Relaxed structures from a DFT study of these cases:
- solid C9H20BN (SMILES [BH3-][N+]12CCCCC1CCCC2); molecular crystal
- gaseous C9H20BN (SMILES [BH3-][N+]12CCCCC1CCCC2)

They can include metastable forms, forms that only their symmetry keeps from distorting, and reference structures, such as a clean host or a free molecule. Many lattices were held, and may come from another functional.

The crystal (C9H20BN), relaxed in rev-vdW-DF2 with the lattice free:
{"group": "Pnma", "cell": {"a": 13.368, "b": 11.654, "c": 6.065}, "sites": [["B", "4c", 0.1371, 0.25, 0.6759], ["C", "4c", 0.0839, 0.25, 0.2486], ["C", "8d", 0.0219, 0.1407, 0.2643], ["C", "8d", 0.0865, 0.0343, 0.2244], ["C", "8d", 0.1761, 0.0335, 0.3815], ["C", "8d", 0.2334, 0.1463, 0.3696], ["H", "4c", 0.1219, 0.25, 0.0862], ["H", "4c", 0.2172, 0.25, 0.7762], ["H", "8d", 0.0157, 0.6365, 0.5738], ["H", "8d", 0.0369, 0.6466, 0.8628], ["H", "8d", 0.0419, 0.5447, 0.2427], ["H", "8d", 0.0889, 0.1642, 0.7178], ["H", "8d", 0.1135, 0.0369, 0.0519], ["H", "8d", 0.1505, 0.0186, 0.5517], ["H", "8d", 0.2048, 0.6488, 0.9895], ["H", "8d", 0.2283, 0.5366, 0.3397], ["H", "8d", 0.2353, 0.6579, 0.7022], ["N", "4c", 0.1692, 0.25, 0.4165]]}

A free molecule (1 B, 9 C, 20 H and 1 N atoms), relaxed in rev-vdW-DF2:
31
pbc="F F F"
H -1.768 -1.546 -0.699
H -0.989 -0.467 -2.193
H -2.536 0.272 -1.125
H 0.541 -1.089 2.882
H -0.253 -2.64 2.562
H 2.509 1.639 -0.894
H 2.422 1.066 -2.568
H -2.127 -1.512 1.407
H -1.885 -0.707 2.97
H -0.03 1.394 -2.616
H 0.71 2.888 -2.007
H 0.112 -2.361 0.109
H 1.658 -2.133 0.956
H 1.133 -0.946 -1.85
H 2.607 -0.818 -0.864
H -0.61 1.106 1.93
H -2.193 0.939 1.106
H 0.232 2.274 0.314
H -1.279 2.204 -0.646
H 1.329 0.326 0.928
B -1.535 -0.429 -1.11
C -0.09 -1.631 2.151
C 1.873 1.088 -1.613
C -1.423 -0.899 1.987
C 0.541 1.822 -1.78
C 0.65 -1.708 0.814
C 1.643 -0.332 -1.092
C -1.23 0.443 1.295
C -0.29 1.745 -0.507
C 0.814 -0.326 0.189
N -0.538 0.335 -0.038
